Simulation summary

compound  system  theory  remark  average Si-O bond length to the surface before the kick [Å]  mean d_Si-O within the group before the kick [Å]  mean d_O-H within the group before the kick [Å]  summed Bader atomic charges of the moiety before the momentum kick [e]  Bader effective charge of the struck silicon atom before momentum transfer [e]  average Bader charge on the bonded O neighbours prior to recoil [e]
rearranged amorphous SiO<sub>2</sub> with OH, then modified by adding 0.7 HF per nm²  recoil ejection of Si(OH)2 from the surface, center-of-mass impulse on Si(OH)<sub>2</sub> along the outward normal, with its Si atom 2.52 Å below the highest atom and 2 Si-O bonds to the substrate, cell area 1.45 nm², T = 0 K  DFT-r2SCAN  a learned potential made the glass  1.63  1.62  0.96  1.64  3.22  -1.62